First-principles data

formula & system & method & remark & log10[k(250 °C)/s⁻¹] for the adsorbed precursor state reacting \\
\hline
bare Mo(110) surface & reaction [C5H14NSi]* + Si(OH)(OtBu)3 → OH* + [C5H14NSi]Si(OtBu)3* (Si(OH)(OtBu)3 = tris(tert-butoxy)(hydroxy)silane) at a full inhibitor layer of (dimethylamino)trimethylsilane (bound by SiMe3(NMe2) → SiC5H14N* + ½ H2; 2.0 per nm²), 1.54 nm² cell, gas at 10 Pa & transition-state theory on rev-vdW-DF2//r²SCAN+rVV10 & not checked against measurements; from a constrained structure, not a true saddle; with estimated vibrations & -23.9 \\